formula, space group, case, functional, remark, electrical resistivity at 300 K [μΩ-cm], lab value
cubic WNb, "Fd3̄m, cubic", constrained to the TaNb lattice, DFT (PBEsol), -, 7, -
Pd2InAl, Fm-3m, -, r2SCAN meta-GGA, doubtful: two programs disagree under PBEsol, 10, -
cubic NiCuTe, "F4̄3m, cubic", -, r2SCAN meta-GGA, -, 17, -
Ti2CN, P63/mmc, -, DFT (PBEsol), -, 29, -
tetragonal Ru₄CoAl₅, "P4/mmm, tetragonal", -, r2SCAN meta-GGA, -, 9, -
Pd5AlGe, P4/mmm, on the lattice of Pd5SnGe, DFT (PBEsol), -, 14, -
VTi3C4, Cmmm, -, r2SCAN meta-GGA, -, 26, -
Zr2Mo3N5, P-6m2, -, r2SCAN meta-GGA, -, 48, -
hexagonal Hf₄AuC₂P, "P6̄m2, hexagonal", -, r2SCAN meta-GGA, -, 43, -
rhombohedral Ag₃Al, "R3̄m, rhombohedral", -, DFT (PBEsol), -, 5, Ag3Al (P4332): resistivity 36.4 μΩ cm (298 K)
Ta7Al, Cmmm, -, DFT (PBEsol), -, 71, -
tetragonal Nb₄TaMo₃, "P4/mmm, tetragonal", -, r2SCAN meta-GGA, -, 10, -